DFT results

FeC₄O₄ [#72], -2% uniaxial strain along [100]; MS-PBEl; calculated band gap 2.59 eV